First-principles data

With PBEsol, we obtain for B2 CoAl (Pm-3m) a mean density of states in a window of roughly ±0.4 eV centred on EF of 0.424 states/eV per atom, an unscreened plasma energy averaged over polarisation directions of 4.040 eV and a ⟨ρλ⟩ (orientational average) of 16.93 10⁻¹⁶ Ω m².

Calculations on AlB2-type YB2 with PBEsol yield a mean density of states in a window of roughly ±0.4 eV centred on EF of 0.344 states/eV per atom, an isotropic shear modulus μ (Hill approximation) of 160.3 GPa, an E_VRH of 367.3 GPa, an elastic constant C11 of 381.3 GPa, an elastic constant C12 of 47.55 GPa and an elastic constant C13 of 87.20 GPa.

Calculations on NaMg2 (Cmcm) with PBEsol yield a mean density of states in a window of roughly ±0.4 eV centred on EF of 0.453 states/eV per atom, a highest Γ-point phonon frequency of the simulation cell of 220.5 cm⁻¹ and a ΔE_mix vs. P63/mmc Na and P63/mmc Mg of 96.58 meV per atom.

With PBEsol, we obtain for Nb (Im-3m) a mean density of states in a window of roughly ±0.4 eV centred on EF of 1.341 states/eV per atom and a highest Γ-point phonon frequency of the simulation cell of 222.5 cm⁻¹.